DFT results

Q: What does GGA-PBE give for As2BaCu2 [C2/m]?
A: The density is 6.540 g cm⁻³, the mean nearest-neighbour (NN) spacing is 2.655 angstrom, the a-axis length is 12.14 angstrom, the unit-cell parameter b is 4.280 angstrom, the lattice parameter c is 4.328 angstrom and the β angle of the conventional unit cell is 110.7 °.

Task: estimate the rev-vdW-DF2 result for TaWSe4 [P-3m1].
Answer: V/N 21.3 Å^3/atom

Q: What does GGA-PBEsol give for C54 Si2Ti (+1.2% biaxial strain parallel to (001))?
A: The longest Ti–neighbour distance in the first coordination sphere is 2.782 angstrom and the strain perpendicular to the (001) plane is -0.281 %.

Q: What does GGA-PBE give for Li2TaNbS6 [R3] (-2% biaxial strain in the (0001) plane)?
A: The calculated band gap is 0.79 eV.

Q: What does revPBE give for Bi2Se [P-3m1] (+2% biaxial strain parallel to (10-10)) (remark: doubtful)?
A: The density of states within about 0.4 eV of the Fermi energy is 0.462 states/eV per atom.

Q: What does r²SCAN give for AlBN2 [P3m1] ((0001) in-plane biaxial strain of -4.5%, no out-of-plane cell relaxation)?
A: The strain energy is 73.89 meV atom⁻¹ and the average of the two in-plane principal stresses (tension taken as positive) is -34.29 GPa.

Q: What does HSE06@PBE give for ordered Ge1.5Sn1.5N4 [P-6] ((0001) in-plane biaxial strain of +2.4%, no out-of-plane cell relaxation)?
A: The calculated lowest direct band-gap energy E_dir is 1.302 eV.

Task: estimate the GGA-PBE result for Mn4N [Pm-3m] ((111) in-plane biaxial strain of +2.4%, no out-of-plane cell relaxation) (remark: doubtful: it includes the strain energy of another functional's geometry).
Answer: strain energy -15.69 meV atom⁻¹

Task: estimate the GGA-PBEsol result for Hf2O6Ti [Immm] (8 GPa).
Answer: longest Ti–neighbour distance in the first coordination sphere 2.105 angstrom and volumetric change -2.824 %

Task: estimate the GGA-PBEsol result for AlAs3Ga3Sb [Cm].
Answer: calculated band gap 0.34 eV

Task: estimate the GFN1-xTB (tight binding) result for a nanosheet of PbSe (uniaxially strained in-plane by +1%, normal to a shortest lattice vector, remaining dimensions unchanged) (remark: without LO-TO splitting).
Answer: highest phonon wavenumber at q = 0 (without LO–TO splitting) 200 cm^-1

Task: estimate the GGA-PBE result for ordered Sc0.5Al0.5N [P3m1] (remark: without LO-TO splitting).
Answer: highest phonon wavenumber at q = 0 (without LO–TO splitting) 657 cm^-1